Calculated properties

At the DFT-PBE level, BaSnTi2O6 (I4mm) shows a formation energy of -2.71 eV/atom.
According to DFT-r2SCAN, TiGeN2O (Cm) has a shortest distance from O to its first shell of neighbours of 1.760 Å and a longest distance from O to its first shell of neighbours of 1.818 Å.